First-principles data

Formula & Space group & Functional & Result \\
\hline
Ni6Be5B & Cmmm & r2SCAN & nearest-neighbour bond length d(Ni–B) 2.17 Å; nearest-neighbour bond length d(Ni–Be) 2.20 Å \\
AcNiGa2 & Cmmm & r2SCAN & shortest Ni–Ni distance 2.47 Å; nearest-neighbour bond length d(Ni–Ga) 2.49 Å; nearest-neighbour bond length d(Ac–Ga) 3.30 Å \\